DFT (PBEsol) predicts that Li$_{3}$Cd(110) (space group #225) (7.0 Å film) has a mean distance to the closest neighbouring atom of 2.755 angstrom, a slab thickness d between the centres of the outermost atoms of 4.681 angstrom and a shortest interatomic contact of 2.697 angstrom.
hybrid DFT (HSE06) predicts that GaAl$_{2}$P$_{3}$(11$\bar{2}$0) (space group #156) (3.9 Å film) has an electron affinity of 3.49 eV.
r2SCAN+SOC predicts that an Au-on-Pt substitution (site 2 of 3) in Pt$_{3}$NiAl$_{6}$ (space group #156) (1 in 9) (remark: doubtful: it includes the strain energy of another functional's geometry) has a ΔE$_{sub}$ of 1.38 eV.
DFT (LDA) predicts that Cu substituting for Mg in MgAg2 (space group Immm) (1 in 9) has a ΔE$_{sub}$ of 0.87 eV.
PET-OMat-S (machine-learned potential) predicts that the (010) surface of MoMn (space group Cmmm) (4.2 Å film) has a surface formation energy of 2.58 J m-2.
DFT (LDA) gives tungsten diphosphide(010) (space group #36) (11.1 Å film) a density of states within about 0.2 eV of the Fermi energy of 0.385 states/eV per atom.
DFT (PBE) gives YInGa$_{4}$Sc$_{2}$N$_{8}$ (space group #119) (remark: doubtful: it includes the strain energy of another functional's geometry) an E$_{mix}$ (ref. InGa$_{2}$ScN$_{4}$ and YGa$_{2}$ScN$_{4}$, both P$\bar{4}$2m) of 1.694 meV atom⁻¹.
DFT (LDA) gives an Al-on-Zn substitution in MnZnS$_{2}$ (space group #8) (1 in 8) (remark: doubtful: it includes the strain energy of another functional's geometry) a ΔE$_{sub}$ of -0.29 eV.
DFT (PBE) predicts that the (11-20) surface of Al5P3As2 (space group R3m) (4.0 Å film) has an electron affinity of 3.72 eV.
MACE-MPA-0 (machine-learned potential) gives alpha-titanium(0001) (18.6 Å film) a surface formation energy of 1.87 J m-2. Experimentally, Ti (P63/mmc) has a mean surface energy of 1.7 J/m².
DFT (PBE) gives GaAl$_{2}$P$_{2}$As(010) (space group #44) (5.9 Å film) an electron affinity of 4.92 eV.
rVV10 predicts that MoSTe (space group #8) has a unit-cell edge length a of 13.94 angstrom, a unit-cell parameter b of 3.406 angstrom, a unit-cell parameter c of 10.13 angstrom, a ρ of 6.208 g/cm3, a mean distance to the closest neighbouring atom of 2.536 angstrom and an angle β between the conventional lattice vectors a and c of 121.5 degrees.
PBE0@PBE predicts that CaCd$_{2}$As$_{2}$(11$\bar{2}$0) (space group #164) (8.9 Å film) has a calculated energy gap of 1.51 eV.
PBE+SOC gives the (110) surface of rock-salt PbSe (space group Fm-3m) (8.6 Å film) (remark: doubtful: it includes the strain energy of another functional's geometry) a surface formation energy of 0.30 J m-2.
DFT (LDA) gives HfCoNiSi2 (space group I-4m2) a density of states within about 0.2 eV of the Fermi energy of 0.785 states/eV per atom, an electron spin polarization in an energy window around E$_{F}$ of 1.11 % and a largest atomic spin magnetic moment of 0.072 μB.
DFT (r2SCAN) gives a neutral Ta vacancy defect in tantalum digermanide (space group #153) (27-atom cell) a density of states within about 0.4 eV of the Fermi energy of 0.314 states/eV per atom.
vdW-DF-C09 predicts that HfGa$_{2}$(001) (space group #141) (12.6 Å film) has a density of states within about 0.2 eV of the Fermi energy of 0.310 states/eV per atom.
DFT (PBE) gives Nb$_{5}$CN$_{4}$(110) (space group #87) (9.9 Å film) (remark: doubtful: it includes the strain energy of another functional's geometry) a surface formation energy of 1.52 J m-2.
DFT (LDA) gives a sheet of MoSSe (space group Pm) (2 layers) an orientationally averaged effective hole mass (harmonic average) of 0.881 m_e.
optB86b-vdW gives ZrSnHf$_{2}$Si$_{4}$O$_{16}$ (space group #71) (remark: doubtful: it includes the strain energy of another functional's geometry) a formation energy of -2.90 eV/atom.
DFT (PBEsol) gives N substituting for O (next to 1 Ti and 2 Zr) in ZrTiO4 (space group Pmc21) (1 in 16) a unit-cell edge length a of 3.881 angstrom, a unit-cell parameter b of 9.289 angstrom, a unit-cell parameter c of 6.173 angstrom, an average distance from the dopant site to its 3 nearest neighbors of 2.057 angstrom and a per-atom volume change ΔV/V$_{0}$ of 0.769 %.
DFT (r2SCAN) predicts that B4 magnesium oxide(11$\bar{2}$0) (6.6 Å film) has a calculated energy gap of 3.71 eV. In the lab, bulk MgO (magnesia, Fm-3m) shows a band gap of 7.8 eV.
DFT (PBE) gives silver iodide (space group #119) (under +3% of biaxial strain in the (001) plane) a unit-cell edge length a of 4.827 angstrom and a unit-cell parameter c of 6.314 angstrom.
PBE+D3(BJ) gives a sheet of InGaSeTe (space group Cm) (1 layer) a calculated energy gap of 1.31 eV.
LAK predicts that a sheet of CdGeI4 (space group Pm) (3 layers) has an ionization potential of 5.95 eV.
DFT (PBEsol) predicts that Sb substituting for Se in MgCdSe2 (space group I-42d) (1 in 16) (remark: doubtful) has a M$_{tot}$ per cell of 1.001 μB and a largest atomic spin magnetic moment of 0.250 μB.
PBE+D3 predicts that SnGeO$_{4}$ (space group #65) has a calculated minimum direct band gap of 0.983 eV.
r2SCAN+D3(BJ) predicts that a neutral S-on-Te antisite defect in PtSTe (space group #164) (24-atom cell) has an average outward movement of the atoms coordinating the defect site of -0.069 angstrom and a maximum change in position of a host atom of 0.169 angstrom.
r2SCAN+SOC gives silver sulfide(100) (space group #96) (4.5 Å film) (remark: doubtful: it includes the strain energy of another functional's geometry) a surface formation energy of 0.43 J m-2.
DFT (PBEsol) predicts that Be$_{3}$Mn(111) (space group #221) (5.6 Å film) has a net magnetization of 0.17 Bohr magnetons per atom.
DFT (r2SCAN) gives BaSrHfSnO$_{6}$ (space group #10) an average electron effective mass of 0.37 m_e.
DFT (PBEsol) predicts that neutral interstitial N in wurtzite gallium nitride (36-atom cell, N-rich) has a formation enthalpy of 4.59 eV.